Computed values

r2SCAN predicts that an O atom (bonded to 1 In and 2 Ga; to 2 In and 2 Ga without the defect; 3.24 Å from the defect) at an O vacancy holding one H (charge +1; as H on metal; the missing O was bonded to 3 Ga; nearest metals Ga at 1.6 Å, Ga at 2.1 Å, Ga at 2.7 Å, Ga at 2.8 Å and In at 3.3 Å) in amorphous phase of InGaZnO$_{4}$ (3 K/ps quench) (remark: such values missed their lab check; a learned potential made the glass; includes a lasting rearrangement of the glass) has a ¹⁷O NMR quadrupolar coupling parameter C_Q of 3.44 MHz and a η (EFG) of 0.35.